DFT results

ZrSiC2 [R3m]
functional: r2SCAN meta-GGA
hole mass (harmonic mean over directions): 0.806 m_e

KSn4P3O12 [R3c], +2.4% biaxial strain in the (0001) plane
functional: DFT (PBE)
remark: doubtful: the cells may differ in a second way, such as a distortion that only some of them made, so their differences needn't come from the stated change
hole mass (harmonic mean over directions): 2.322 m_e
energy relative to the unstrained cell: -0.088 meV/atom
mean in-plane stress, positive in tension: 0.488 GPa

RbLiMgF4 [P4/mmm], at 8 GPa
functional: DFT-LDA
hole mass (harmonic mean over directions): 2.132 m_e

RbVCrO6 [Imma], at 6 GPa
functional: DFT-LDA
hole mass (harmonic mean over directions): 0.833 m_e

ordered Hf0.5Zr0.5Cl4 [P2], +2% biaxial strain in the (100) plane
functional: r2SCAN meta-GGA
remark: doubtful
hole mass (harmonic mean over directions): 2.132 m_e

germanium monosulfide, sheet
functional: DFT (PBE)
remark: doubtful: it relaxed to a cell whose proportions differ from the given one's by over 8%
hole mass (harmonic mean over directions): 0.373 m_e

smithsonite (zinc carbonate)
functional: DFT (PBE)
hole mass (harmonic mean over directions): 1.757 m_e

ordered Ba0.5Ca0.5TiO3 [Fm-3m], +0.75% biaxial strain in the (111) plane
functional: DFT (PBEsol)
remark: doubtful: the result may have an error that comes from the set-up or the analysis
hole mass (harmonic mean over directions): 1.181 m_e

HfSnSi2O8 [Imm2], -0.8% biaxial strain in the (001) plane
functional: r2SCAN meta-GGA
hole mass (harmonic mean over directions): 1.563 m_e
energy relative to the unstrained cell: 1.819 meV/atom
mean in-plane stress, positive in tension: -3.217 GPa

barium hexafluorostannate [R-3]
functional: DFT (PBEsol)
remark: doubtful
hole mass (harmonic mean over directions): 8.336 m_e

ordered Ca0.5Sr0.5TiO3 [P4mm]
functional: DFT (PBEsol)
remark: doubtful
hole mass (harmonic mean over directions): 1.341 m_e

tantala [Pmmn], +1.5% uniaxial strain along [001], other dimensions held
functional: revPBE
hole mass (harmonic mean over directions): 2.268 m_e

GeSiO4 [F-43m]
functional: DFT (PBEsol)
remark: doubtful
hole mass (harmonic mean over directions): 1.700 m_e

ordered In0.5Ga0.5S0.5Te0.5 [Pmn21]
functional: DFT (PBEsol)
hole mass (harmonic mean over directions): 0.373 m_e

VSeTe, sheet, +1% uniaxial strain along a shortest lattice vector
functional: r2SCAN+rVV10
remark: doubtful
hole mass (harmonic mean over directions): 0.848 m_e

emplectite (BiCuS2), +3.6% biaxial strain in the (001) plane, other dimensions held
functional: PBEsol+U
hole mass (harmonic mean over directions): 5.091 m_e